Calculated properties

Calculations on the reaction Ir(EtCp)(chd)* → Ir(chd)* + (EtCp)* on Ir(211) precovered with 7.7 NH per nm² (1.82 nm² cell, chd: 1,3-cyclohexadiene) with optB88-vdW//rev-vdW-DF2 (remark: the same calculation in rev-vdW-DF2 missed its lab check on clean surfaces' barriers; an adsorbate's ring lies on the surface, and has nearly left its metal) yield an activation energy (E<sub>a</sub>) relative to the adsorbed reactant state of 0.42 eV.
Calculations on N<sub>2</sub>H<sub>4</sub>(ads) → NH<sub>2</sub>NH(ads) + H(ads) on Mo(110) at a N(CH<sub>3</sub>)<sub>2</sub> precoverage of 4.5 nm⁻² (surface cell area 1.12 nm²) with rev-vdW-DF2 (remark: this method missed its lab check on clean surfaces' barriers; the layer rearranges into a higher form than its reference, and a lower one may exist) yield an activation energy (E<sub>a</sub>) relative to the adsorbed reactant state of 0.45 eV, a reverse E<sub>a</sub> relative to isolated adsorbed products of 1.76 eV and a difference in gas-referenced transition-state energy between the covered and clean surfaces (covered − clean) of 0.91 eV.
Calculations on the reaction CCHCHC* → CHCHC* + C* on Rh(100) with rev-vdW-DF2 (remark: this method missed its lab check) yield an activation energy (E<sub>a</sub>) relative to the adsorbed reactant state of 1.32 eV.